{"formula": "initially bare Al(111), after adsorbing 1.2 S per nm²", "case": "reaction S(g) → S(surface), 0.83 nm² cell", "xc": "RPBE//r2SCAN+rVV10", "remark": "r2SCAN+rVV10 missed its lab check", "integral reaction energy at this coverage, averaged from zero coverage [eV]": -4.55}
{"formula": "amorphous InGaZnO4 quenched at 270 K/ps", "case": "O atom (bonded to 3 In and 1 Ga at 1.84 to 2.31 Å), melt-quench model no. 4, without defects", "xc": "r²SCAN", "remark": "such values missed their lab check; a learned potential made the glass", "¹⁷O NMR quadrupolar coupling parameter C_Q [MHz]": 3.16, "quadrupolar asymmetry parameter ηQ": 0.79}
{"formula": "gaseous AlH(C2H5)2", "xc": "ωB97X-D3(BJ)", "electric dipole moment [D]": 0.71}
{"formula": "RuCp2 adsorbed on bare cubic TaN(100), distorted", "case": "molecularly adsorbed at 0.65 per nm²", "xc": "RPA@PBEsol//r2SCAN+rVV10", "remark": "not checked against measurements; the thin slab distorts; the surface is metastable, as it has a lower form", "E_slab+ads − E_slab − E_ads,free [eV]": -0.66}
{"formula": "model SiOCH: methylated a-SiO2, 2.8 Si-CH3 nm⁻², 1.4 OH nm⁻²", "case": "reaction O-H* + HfCp2Me2 → O-Hf(C5H5)2Me* + CH4 (HfCp2Me2 = bis(cyclopentadienyl)dimethylhafnium), 1.45 nm² surface unit cell", "xc": "r2SCAN+rVV10", "remark": "not checked against measurements; one patch of a glass that a learned potential made; the slab may have a lower form", "ΔEr for forming the adsorbed products from the non-interacting reactants [eV]": -2.77, "reaction energy between isolated reactants and isolated products [eV]": -2.61, "gaseous product desorption energy [eV]": 0.16}
{"formula": "In-Ga-Zn oxide (amorphous, 4:2:3 metal atomic ratio)", "case": "In atom (bonded to 5 O; 2.68 Å from the defect) at an O vacancy holding two H (charge +2; as one H on metal and a hydroxyl; the missing O was bonded to 4 In; nearest metals In at 2.1 Å, In at 2.3 Å, In at 2.6 Å, In at 2.6 Å and In at 3.3 Å)", "xc": "r²SCAN", "remark": "such values missed their lab check, which had only other elements; a learned potential made the glass; the sign means little, as η is near 1", "¹¹⁵In C_Q [MHz]": -320, "quadrupolar asymmetry parameter ηQ": 0.94}
{"formula": "removal of H2O from gaseous WCl5(OH2) to leave WCl5", "xc": "PBE0-D3(BJ)//ωB97X-D3(BJ)", "remark": "not checked against measurements", "BDE at 0 K [eV]": 0.59}
{"formula": "pair of neutral O and Au atoms in vacuum", "case": "lowest state found, φ defined by V(r) = (Z_1Z_2e²/4πε_0r)φ(r)", "xc": "scalar-relativistic r2SCAN", "remark": "not checked against measurements", "screening function Φ(R = 0.2 Å)": 0.217, "screening function Φ(R = 0.25 Å)": 0.168, "screening function Φ(R = 0.3 Å)": 0.130, "screening function Φ(R = 0.35 Å)": 0.102, "screening function Φ(R = 0.4 Å)": 0.0808, "screening function Φ(R = 0.45 Å)": 0.0652}
{"formula": "Sc-substituted GaN in the layered hexagonal phase, kept flat, with Sc at 50% cation-site occupancy", "case": "epitaxial constraint: wurtzite-phase (0001), biaxial strain +1%, single quasirandom configuration, Ga24Sc24N48", "xc": "r2SCAN+rVV10", "remark": "the same calculation in HSE06 missed its lab check", "calculated Eg (counting any defect levels) [eV]": 1.73}
{"formula": "t-ZrO2 (100) slab in vacuum (P42/nmc, 8 cation layers)", "case": "orientation given for a 3.6 × 3.6 × 5.2 Å bulk cell, excess oxygen bound as peroxide, 3 O per 37 Å² cell on each surface", "xc": "r2SCAN+rVV10", "remark": "not checked against measurements; it may have no barrier to the lower form; only metastable", "mean Bader charge of the cations in cation layer 1, counted inward from the surface and averaged over the two faces [e]": 2.63, "mean Bader charge of the cations in cation layer 2, counted inward from the surface and averaged over the two faces [e]": 2.67, "mean Bader charge of the cations in cation layer 3, counted inward from the surface and averaged over the two faces [e]": 2.69, "mean Bader charge of the cations in cation layer 4, counted inward from the surface and averaged over the two faces [e]": 2.69}
{"formula": "the 180° domain wall on (100) in polar orthorhombic (Pca21) HfO2", "case": "with the tetragonal pattern kept and the polar layers in register, strained across the polar axis by 0% along a and +3% along b", "xc": "r2SCAN+rVV10", "remark": "not checked against measurements", "calculated Eg (of a single domain, on the supercell's k-mesh) [eV]": 4.91, "calculated Eg (with the walls, on the supercell's k-mesh) [eV]": 4.73, "upward shift of the valence band top from its single-domain position [eV]": 0.05, "conduction band edge energy referenced to the single-domain conduction band edge [eV]": -0.12}
{"formula": "H/Si(100)-(2×1) at one H per dimer atom", "case": "reaction Si-H* + TiBr4 → Si-Br* + TiHBr3, at a gas pressure of 10 Pa, in a 1.18 nm² simulation cell", "xc": "transition-state theory on rev-vdW-DF2//r2SCAN+rVV10", "remark": "this method missed its lab check on sticking probabilities", "log10 of net reaction events per site per second at 150 °C, disregarding competing reactions": -9.1, "log10 of net reaction events per site per second at 250 °C, disregarding competing reactions": -7.5, "log10 of net reaction events per site per second at 350 °C, disregarding competing reactions": -6.4, "log10 of net reaction events per site per second at 450 °C, disregarding competing reactions": -5.6}
{"formula": "BN", "sg": "F-43m", "case": "vacancy of B next to a vacancy of N, charge -1, spin 1/2, about Cs symmetry, nucleus: B with 4 N at 1.47 to 1.59 Å, 3.05 Å from the atom with the most spin, mean of 2 alike", "xc": "HSE06", "remark": "in a test radical the isotropic part was over 25% off the all-electron value", "isotropic ¹¹B hyperfine coupling constant [MHz]": -3.69, "A_dip(¹¹B) (A∥ = A_iso + 2A_dip) [MHz]": 0.76}
{"formula": "*CH3N(CH3)CH2CN(CH)CH3 → *CH3N(CH2)CH2CN(CH)CH3 + *H on the Al/Co-terminated CoAl(110) facet", "xc": "rev-vdW-DF2", "remark": "this method missed its lab check", "activation barrier relative to the adsorbed reactant [eV]": 0.65}
{"formula": "gaseous SbBr2(NH2)", "case": "name: amidodibromoantimony", "xc": "binary-encounter-Bethe (BEB) theory on Hartree-Fock orbitals with an ωB97M-V threshold", "remark": "not checked against measurements", "σ_max (total electron-impact ionization) [Å²]": 14.4, "electron energy at the peak of the ionisation cross section [eV]": 63}
{"formula": "fluorite-type AuIn2", "lab value": "a = 6.517 Å (CaF2 type)", "xc": "RPBE", "unit cell dimension a [Å]": 6.7832}